First-principles data

transition state for the gas-phase abstraction reaction PtF6 + CH3 → PtF5 + CH3F, reaction path with 2S+1 = 2; ωB97X-D3(BJ) (remark: spin-contaminated); breaking Pt–F bond length 1.85 Å; MBO of the breaking Pt–F bond 0.89; forming C–F bond length 4.70 Å; MBO of the forming C–F bond 0.00
gas-phase PtF6 + CH3 abstraction product complex before separation into PtF5 and CH3F, total electron spin 1/2; ωB97X-D3(BJ); d(Pt–F) for the bond broken by the reaction 2.11 Å; Pt-F MBO (bond broken on reaction) 0.29; distance between the C and F atoms that become bonded in the reaction 1.45 Å; Mayer bond order of the new C–F bond made by the reaction 0.70